Computed values

a mean-field microkinetic model on RPBE//rev-vdW-DF2 (worse than guessing on published processes) run on thermal ALD of WSi2 on Si-terminated tetragonal WSi2(112) from WOCl4, then Si2H6, doses: 10 Pa for 2 s then 100 Pa for 10 s, with 5 s purges (remark: this model missed its lab check; some by-products' volatility is assumed; saturation is unsure, as dense layers rebuild the surface; no growth of WSi2, with solid SiO2 favoured; that may be false, as this functional puts deposition too far uphill) finished: net Si growth per cycle (100 °C) = 0.00 atoms/nm², net W growth per cycle (100 °C) = 0.00 atoms/nm², net Si growth per cycle (200 °C) = 0.00 atoms/nm², net W growth per cycle (200 °C) = 0.00 atoms/nm², net Si growth per cycle (400 °C) = 0.082 atoms/nm², net W growth per cycle (400 °C) = 0.041 atoms/nm²
a mean-field microkinetic model on RPBE//rev-vdW-DF2 (worse than guessing on published processes) run on thermal ALD of TiSi2 on Si-terminated C54 TiSi2(111) using TiI4 followed by Si2H6, doses: 10 Pa for 2 s then 100 Pa for 10 s, with 5 s purges (remark: this model missed its lab check; some by-products' volatility is assumed; saturation is unsure, as dense layers rebuild the surface; no growth of TiSi2; that may be false, as this functional puts deposition too far uphill) finished: net Si growth per cycle (400 °C) = 0.011 atoms/nm², net Ti growth per cycle (400 °C) = 0.0055 atoms/nm²